At the r²SCAN level, the (0001) surface plane of Zr$_4$CuC$_2$ [P6$_3$/mmc] shows a surface energy of 1.6 J/m². According to r²SCAN+rVV10, Ag$_2$(AsF$_6$)F [Fd-3m] has a computed band gap of 1.5 eV. According to r²SCAN, the (0001) surface plane of Ca$_3$(PO$_4$)$_2$ (tricalcium phosphate) [R-3] has a surface energy of 0.8 J/m². According to PBEsol, Ru$_4$AlSi$_3$ [Im-3m] has a net magnetic moment of 0.0 μB per atom. According to r²SCAN, Hf$_2$GaC [Cmcm] has a net magnetic moment of 0.0 μB per atom. According to r²SCAN, MgTaOsIr [F-43m] has a net magnetic moment of 0.0 μB per atom. At the r²SCAN level, the (0001) surface of Ni13Pt11 [P-3m1] shows an adsorption energy of whole H2O in r2SCAN of -0.57 eV. At the r²SCAN level, Cs$_6$LiGa$_4$NbS$_{12}$ [C2] shows a shear modulus of 8 GPa and a Young's modulus of 20 GPa. According to r²SCAN, Ni$_6$Pt$_{24}$TlPb [P4/mmm] has a formation energy of -0.1 eV per atom. At the r²SCAN+rVV10 level, RbMgAs [P4/nmm] shows a net magnetic moment of 0.0 μB per atom. According to r²SCAN, the (110) surface plane of CdGeN$_2$ (cadmium germanium nitride) [Pna2$_1$] has a surface energy of 1.5 J/m². At the r²SCAN level, AgAsBa₂Li₂Te₂ [P3m1] shows an electronic permittivity by r2SCAN of 7.77. According to PBEsol, CrPdP [P-62m] has a computed band gap of 0.0 eV. At the PBEsol level, Ni$_2$In$_2$Ga [P-3m1] shows a net magnetic moment of 0.0 μB per atom. According to the study of adsorption in BEEF-vdW (on RPBE's structures), the (0001) surface of Ti3P4 [R-3m] (slab: large) has a spread of the adsorption energy of CO over BEEF-vdW's ensemble of 0.16 eV. At the G0W0 from r²SCAN level, Sc$_2$(CN$_2$)$_3$ (scandium carbodiimide) [R-3c] shows a computed least direct gap by G0W0 with spin-orbit coupling of 5.66 eV and a computed excess of the least direct gap over the band gap by G0W0 with spin-orbit coupling of 0.07 eV.